Computed values

LDA on r2SCAN+rVV10 geometries run on Hf_Zr at the 180° domain wall on (010) in polar orthorhombic Hf0.5Zr0.5O2 (space group Pca2_1), with the tetragonal pattern reversed and the polar layers in register, which is locally Pbca, cations ordered in planes that alternate along c, charge 0, defect at (0.5, 0, 0.5) of the non-polar parent's cell, one defect per 53 Å² of wall (remark: not checked against measurements) finished: binding energy to the wall (positive if they attract) = 0.005 eV, size of its energy difference between the two domains = 0.000 eV
HSE06 on r2SCAN+rVV10 geometries run on Si in place of Hf paired with a vacancy of O at the 180° domain wall on (010) in polar orthorhombic (Pca21) Hf0.5Zr0.5O2, with the tetragonal pattern reversed and the polar layers in register, which is locally Pbca, cations ordered in planes that alternate along c, charge 0, defect at (0, 0, 0) and (0.25, -0.25, -0.25) of the non-polar parent's cell, 3-fold O site, one defect per 53 Å² of wall (remark: not checked against measurements; the defect partly reverses its neighbours) finished: binding energy to the wall (positive if they attract) = -0.068 eV, size of its energy difference between the two domains = 0.079 eV
r2SCAN on r2SCAN+rVV10 geometries run on S_O at the 180° (21-30) domain wall in wurtzite ZnO, an IDB* with a kink every 2½ cells, whose step moves those kinks, charge 0, one defect per 89 Å² of wall (remark: not checked against measurements) finished: binding energy to the wall (positive if they attract) = 0.016 eV, size of its energy difference between the two domains = 0.000 eV
r2SCAN+rVV10 run on a proton bound to O at the 180° domain wall on (110) in polar orthorhombic (Pca21) HfO2, with the tetragonal pattern reversed and the polar layers in register, charge +1, defect at (0.25, 0.75, 0.25) of the non-polar parent's cell, 3-fold O site, one defect per 73 Å² of wall (remark: not checked against measurements; uncorrected for its images' field, which can attract the wall) finished: binding energy to the wall (positive if they attract) = 0.154 eV, size of its energy difference between the two domains = 0.000 eV